Computed values

RaReH9 (space group P6_3/mmc); r²SCAN; formation energy -0.33 eV per atom
Pd2Si (space group Pnma); r²SCAN; formation energy -0.68 eV per atom [experiment: Pd2Si (P-62m): formation enthalpy -240 kJ/mol (298 K)]
Ba2AlSi (space group P21/m); r²SCAN; formation energy -0.39 eV per atom
RbVBP2O8(OH) (space group P2_1/c); r²SCAN+U; formation energy -2.48 eV per atom
Sn2SF2 (space group C2/m); r²SCAN+rVV10; formation energy -1.62 eV per atom
SrRhIrGe2 (space group P4/nmm); r²SCAN; formation energy -0.72 eV per atom
ordered LaPt3Sn0.5Si0.5 (space group Pmmn); r²SCAN; formation energy -1.02 eV per atom
C12H13N3S (space group P-1); r²SCAN+rVV10; formation energy 0.02 eV per atom
KTlGeO4 (space group P2_1/m); r²SCAN; formation energy -1.46 eV per atom
Y3SnN (space group Pm-3m); r²SCAN; formation energy -1.20 eV per atom
Tutton salt K2Ni(SeO4)2·6H2O; r²SCAN+U; formation energy -1.22 eV per atom
Rh4AuAl5 (space group P4/mmm); r²SCAN; formation energy -0.98 eV per atom
C4H10O6Zn (space group C2/c); r²SCAN+rVV10; formation energy -0.85 eV per atom
Rb5Pu2F12 (space group C2/m); r²SCAN+U; formation energy -3.48 eV per atom
AgTeCl (space group C2/m); r²SCAN+rVV10; formation energy -0.34 eV per atom
C22H26Br2CuN2O4 (space group P-1); r²SCAN+rVV10; formation energy -0.15 eV per atom
ordered Rb0.5Na0.5BCl4 (space group R-3m); r²SCAN+rVV10; formation energy -1.55 eV per atom
MgGa4Al4 (space group I4/mmm); r²SCAN; formation energy 0.06 eV per atom
La3YCo2 (space group C2/m); r²SCAN; formation energy 0.05 eV per atom
Mn2(SO4)3 (space group P2_1/c); r²SCAN+U; formation energy -1.67 eV per atom [experiment: Mn2(SO4)3 (phase not stated): formation enthalpy -666.9 kcal/mol (298 K)]
Ti3Fe2In (space group P4/mmm); r²SCAN; formation energy -0.21 eV per atom
Np2Se (space group P-3m1); r²SCAN; formation energy -1.05 eV per atom
Ce2Co12P7 (space group P-6); r²SCAN; formation energy -0.70 eV per atom
Y5Au4Al (space group P4/mmm); r²SCAN; formation energy -0.82 eV per atom
KTl3In2Br6 (space group C2/m); r²SCAN+rVV10; formation energy -1.01 eV per atom
CaLaMg2Sn2 (space group P-3m1); r²SCAN; formation energy -0.64 eV per atom
Sc2Br3 (space group C2/m); r²SCAN+rVV10; formation energy -1.62 eV per atom
C22H46N6S2 (space group P-1); r²SCAN+rVV10; formation energy -0.15 eV per atom
Cs2TcI5Br (space group I4mm); r²SCAN+rVV10; formation energy -1.06 eV per atom
LaCoSb2 (space group I4/mmm); r²SCAN; formation energy -0.72 eV per atom
Sc2Co5B4 (space group Fmmm); r²SCAN; formation energy -0.48 eV per atom
Y3Al3Sn2 (space group Cmcm); r²SCAN; formation energy -0.56 eV per atom